Computed values

P21/c monoclinic ZrO2 with 12.5% Y and 6.25% Ce cation-site substitution and 3.12% compensating O-site vacancies (stress-free, one quasi-random Zr26Y4Ce2O62 cell) was studied in r2SCAN+rVV10, where its average dynamical charge of Y, Born (transverse) equals 3.98 e, its average dynamical charge of Zr, Born (transverse) equals 5.25 e, its average dynamical charge of Ce, Born (transverse) equals 5.35 e and its average dynamical charge of O, Born (transverse) equals -2.63 e.
Y/Nb co-doped tetragonal ZrO2 (P42/nmc) with 6.25% Y and 6.25% Nb on the cation sites (stress-free, one quasi-random Zr28Y2Nb2O64 cell) was studied in r2SCAN+rVV10, where its average dynamical charge of Y, Born (transverse) equals 4.03 e, its average dynamical charge of Zr, Born (transverse) equals 5.46 e, its average dynamical charge of Nb, Born (transverse) equals 6.10 e and its average dynamical charge of O, Born (transverse) equals -2.70 e.
Within r2SCAN+rVV10, polar orthorhombic (Pca21) HfO2 with Y on 6.25% of the cation sites, compensating vacancies on 1.56% of the O sites and uncompensated vacancies on 3.12% of the O sites (stress-free, one quasi-random Hf30Y2O61 cell) (remark: an electronic state is unsure) is found to have an average dynamical charge of Y, Born (transverse) of 4.11 e, an average dynamical charge of Hf, Born (transverse) of 5.08 e and an average dynamical charge of O, Born (transverse) of -2.63 e.
Within r2SCAN+rVV10, P21/c monoclinic HfO2 with 6.25% Y and 6.25% Gd cation-site substitution and 3.12% compensating O-site vacancies (stress-free, one quasi-random Hf28Y2Gd2O62 cell) is found to have an average dynamical charge of Y, Born (transverse) of 3.88 e, an average dynamical charge of Hf, Born (transverse) of 5.07 e, an average dynamical charge of Gd, Born (transverse) of 4.00 e and an average dynamical charge of O, Born (transverse) of -2.54 e.
polar orthorhombic (space group No. 29) Hf0.5Zr0.5O2 co-substituted with Y (6.25% of cation sites) and Ge (3.12% of cation sites) plus compensating O-site vacancies (1.56% of O sites) (stress-free, one quasi-random Zr15Hf14Y2GeO63 cell) was studied in r2SCAN+rVV10, where its average dynamical charge of Y, Born (transverse) equals 4.00 e, its average dynamical charge of Hf, Born (transverse) equals 5.22 e, its average dynamical charge of Zr, Born (transverse) equals 5.29 e, its average dynamical charge of Ge, Born (transverse) equals 4.00 e and its average dynamical charge of O, Born (transverse) equals -2.61 e.
Hf0.5Zr0.5O2:Y (Pca2₁, 12.5% cation-site substitution, 3.12% of O sites vacant for charge balance) ((111) film at -2% biaxial strain, one quasi-random Hf14Zr14Y4O62 cell) was studied in r2SCAN+rVV10, where its average dynamical charge of Y, Born (transverse) equals 3.95 e, its average dynamical charge of Hf, Born (transverse) equals 5.16 e, its average dynamical charge of Zr, Born (transverse) equals 5.27 e and its average dynamical charge of O, Born (transverse) equals -2.61 e.
P42/nmc-phase ZrO2 whose cation sites are 18.8% Y and whose O sites are 4.69% vacant, the vacancies compensating the dopant (stress-free, one quasi-random Zr26Y6O61 cell) was studied in r2SCAN+rVV10 (remark: nearer to cubic than to tetragonal), where its average dynamical charge of Y, Born (transverse) equals 3.96 e, its average dynamical charge of Zr, Born (transverse) equals 5.35 e and its average dynamical charge of O, Born (transverse) equals -2.67 e.
polar orthorhombic (space group No. 29) Hf0.5Zr0.5O2 co-substituted with Y (6.25% of cation sites) and Ce (3.12% of cation sites) plus compensating O-site vacancies (1.56% of O sites) (stress-free, one quasi-random Zr15Hf14Y2CeO63 cell) was studied in r2SCAN+rVV10, where its average dynamical charge of Y, Born (transverse) equals 4.00 e, its average dynamical charge of Hf, Born (transverse) equals 5.23 e, its average dynamical charge of Zr, Born (transverse) equals 5.31 e, its average dynamical charge of Ce, Born (transverse) equals 5.26 e and its average dynamical charge of O, Born (transverse) equals -2.64 e.
Within r2SCAN+rVV10, tetragonal (P42/nmc) ZrO2 with Y on 3.12% of the cation sites and Nb on 3.12% of the cation sites (stress-free, one quasi-random Zr30YNbO64 cell) is found to have an average dynamical charge of Y, Born (transverse) of 4.02 e, an average dynamical charge of Zr, Born (transverse) of 5.46 e, an average dynamical charge of Nb, Born (transverse) of 6.07 e and an average dynamical charge of O, Born (transverse) of -2.72 e.
Within r2SCAN+rVV10, polar orthorhombic (Pca21) HfO2 with Y on 12.5% of the cation sites and compensating vacancies on 3.12% of the O sites (stress-free, one quasi-random Hf28Y4O62 cell) is found to have an average dynamical charge of Y, Born (transverse) of 3.94 e, an average dynamical charge of Hf, Born (transverse) of 5.13 e and an average dynamical charge of O, Born (transverse) of -2.57 e.
Y/V co-doped tetragonal ZrO2 (P42/nmc) with 9.38% Y and 9.38% V on the cation sites (stress-free, one quasi-random Zr26Y3V3O64 cell) was studied in r2SCAN+rVV10, where its average dynamical charge of Y, Born (transverse) equals 4.08 e, its average dynamical charge of Zr, Born (transverse) equals 5.48 e, its average dynamical charge of V, Born (transverse) equals 4.94 e and its average dynamical charge of O, Born (transverse) equals -2.65 e.
Within r2SCAN+rVV10, ZrO2 in the monoclinic P21/c structure, Y content 6.25% of cation sites, oxygen-vacancy content 1.56% compensating and 3.12% uncompensated, per oxygen site (stress-free, one quasi-random Zr30Y2O61 cell) is found to have an average dynamical charge of Y, Born (transverse) of 3.91 e, an average dynamical charge of Zr, Born (transverse) of 5.16 e and an average dynamical charge of O, Born (transverse) of -2.67 e.
Within r2SCAN+rVV10, yttrium-doped Hf0.5Zr0.5O2, monoclinic P21/c polymorph, 6.25% cation-site substitution, 1.56% of O sites vacant as compensation (clamped to the polar phase's (111) plane at +3% biaxial strain, in its own lowest orientation, one quasi-random Hf15Zr15Y2O63 cell) is found to have an average dynamical charge of Y, Born (transverse) of 3.92 e, an average dynamical charge of Hf, Born (transverse) of 5.15 e, an average dynamical charge of Zr, Born (transverse) of 5.23 e and an average dynamical charge of O, Born (transverse) of -2.60 e.
Within r2SCAN+rVV10, ZrO2 in the polar orthorhombic Pca2_1 structure with Y replacing 6.25% of the cations and O vacancies on 1.56% (compensating) and 1.56% (uncompensated) of the O sites (stress-free, one quasi-random Zr30Y2O62 cell) is found to have an average dynamical charge of Y, Born (transverse) of 4.06 e, an average dynamical charge of Zr, Born (transverse) of 5.29 e and an average dynamical charge of O, Born (transverse) of -2.69 e.
Within r2SCAN+rVV10, the polar Pca2₁ phase of HfO2 with 6.25 cat.% Y and 6.25 cat.% Nb ((001) film at +2% biaxial strain, one quasi-random Hf28Y2Nb2O64 cell) is found to have an average dynamical charge of Y, Born (transverse) of 3.99 e, an average dynamical charge of Hf, Born (transverse) of 5.22 e, an average dynamical charge of Nb, Born (transverse) of 6.12 e and an average dynamical charge of O, Born (transverse) of -2.60 e.
polar orthorhombic (space group No. 29) HfO2 co-substituted with Y (6.25% of cation sites) and Si (3.12% of cation sites) plus compensating O-site vacancies (1.56% of O sites) (stress-free, one quasi-random Hf29Y2SiO63 cell) was studied in r2SCAN+rVV10, where its average dynamical charge of Y, Born (transverse) equals 3.99 e, its average dynamical charge of Hf, Born (transverse) equals 5.17 e, its average dynamical charge of Si, Born (transverse) equals 3.87 e and its average dynamical charge of O, Born (transverse) equals -2.57 e.
ZrO2:Y (Pca2₁, 12.5% cation-site substitution, 3.12% of O sites vacant for charge balance) ((001) film at +2% biaxial strain, one quasi-random Zr28Y4O62 cell) was studied in r2SCAN+rVV10 (remark: a more distorted form of the stress-free polar phase is lower), where its average dynamical charge of Y, Born (transverse) equals 3.98 e, its average dynamical charge of Zr, Born (transverse) equals 5.28 e and its average dynamical charge of O, Born (transverse) equals -2.64 e.
tetragonal (P42/nmc) ZrO2 with Y on 6.25% of the cation sites and compensating vacancies on 1.56% of the O sites (clamped to the polar phase's (111) plane at -1% biaxial strain, in its own lowest orientation, one quasi-random Zr30Y2O63 cell) was studied in r2SCAN+rVV10, where its average dynamical charge of Y, Born (transverse) equals 4.00 e, its average dynamical charge of Zr, Born (transverse) equals 5.43 e and its average dynamical charge of O, Born (transverse) equals -2.71 e.
P21/c HfO2 with 6.25% of the cations replaced by Y and 6.25% by Ta (stress-free, one quasi-random Hf28Y2Ta2O64 cell) was studied in r2SCAN+rVV10, where its average dynamical charge of Y, Born (transverse) equals 3.95 e, its average dynamical charge of Hf, Born (transverse) equals 5.15 e, its average dynamical charge of Ta, Born (transverse) equals 6.20 e and its average dynamical charge of O, Born (transverse) equals -2.57 e.
the polar Pca2₁ phase of HfO2 with 6.25 cat.% Y and 6.25 cat.% Nb (stress-free, one quasi-random Hf28Y2Nb2O64 cell) was studied in r2SCAN+rVV10, where its average dynamical charge of Y, Born (transverse) equals 4.00 e, its average dynamical charge of Hf, Born (transverse) equals 5.23 e, its average dynamical charge of Nb, Born (transverse) equals 6.16 e and its average dynamical charge of O, Born (transverse) equals -2.60 e.
polar orthorhombic (Pca21) Hf0.5Zr0.5O2 with Y on 18.8% of the cation sites and compensating vacancies on 4.69% of the O sites (stress-free, one quasi-random Hf13Zr13Y6O61 cell) was studied in r2SCAN+rVV10 (remark: the polar phase is strongly distorted; a more distorted form of the stress-free polar phase is lower), where its average dynamical charge of Y, Born (transverse) equals 3.94 e, its average dynamical charge of Hf, Born (transverse) equals 5.11 e, its average dynamical charge of Zr, Born (transverse) equals 5.26 e and its average dynamical charge of O, Born (transverse) equals -2.60 e.
the polar Pca2₁ phase of ZrO2 with 12.5 cat.% Y and 12.5 cat.% Nb (stress-free, one quasi-random Zr24Y4Nb4O64 cell) was studied in r2SCAN+rVV10, where its average dynamical charge of Y, Born (transverse) equals 4.03 e, its average dynamical charge of Zr, Born (transverse) equals 5.40 e, its average dynamical charge of Nb, Born (transverse) equals 6.28 e and its average dynamical charge of O, Born (transverse) equals -2.67 e.
P21/c monoclinic Hf0.5Zr0.5O2 with 12.5% Y and 6.25% Ce cation-site substitution and 3.12% compensating O-site vacancies (stress-free, one quasi-random Hf13Zr13Y4Ce2O62 cell) was studied in r2SCAN+rVV10 (remark: the monoclinic phase is strongly distorted), where its average dynamical charge of Y, Born (transverse) equals 3.94 e, its average dynamical charge of Hf, Born (transverse) equals 5.13 e, its average dynamical charge of Zr, Born (transverse) equals 5.20 e, its average dynamical charge of Ce, Born (transverse) equals 5.21 e and its average dynamical charge of O, Born (transverse) equals -2.59 e.
P21/c ZrO2 with 6.25% of the cations replaced by Y and 6.25% by Ta (clamped to the polar phase's (001) plane at +2% biaxial strain, in its own lowest orientation, one quasi-random Zr28Y2Ta2O64 cell) was studied in r2SCAN+rVV10, where its average dynamical charge of Y, Born (transverse) equals 3.99 e, its average dynamical charge of Zr, Born (transverse) equals 5.30 e, its average dynamical charge of Ta, Born (transverse) equals 6.32 e and its average dynamical charge of O, Born (transverse) equals -2.64 e.
Within r2SCAN+rVV10, a monoclinic (P21/c) HfO2 supercell with 12.5 Y atoms per 100 cation sites and 3.12 compensating vacancies per 100 O sites, with the dopants filling consecutive cation planes stacked along [001] of the polar phase (stress-free, Hf28Y4O62 cell) is found to have an average dynamical charge of Y, Born (transverse) of 3.90 e, an average dynamical charge of Hf, Born (transverse) of 5.09 e and an average dynamical charge of O, Born (transverse) of -2.55 e.
Within r2SCAN+rVV10, cation-anion co-doped m-Hf0.5Zr0.5O2 (P21/c), Y on 6.25% of cation sites, F on 3.12% of anion sites (stress-free, one quasi-random Hf15Zr15Y2O62F2 cell) is found to have an average dynamical charge of Y, Born (transverse) of 3.98 e, an average dynamical charge of Hf, Born (transverse) of 5.15 e, an average dynamical charge of Zr, Born (transverse) of 5.22 e, an average dynamical charge of O, Born (transverse) of -2.59 e and an average dynamical charge of F, Born (transverse) of -1.53 e.
HfO2:Y (Pca2₁, 6.25% cation-site substitution, 1.56% of O sites vacant for charge balance) ((001) film at 0% biaxial strain, one quasi-random Hf30Y2O63 cell) was studied in r2SCAN+rVV10, where its average dynamical charge of Y, Born (transverse) equals 3.96 e, its average dynamical charge of Hf, Born (transverse) equals 5.17 e and its average dynamical charge of O, Born (transverse) equals -2.59 e.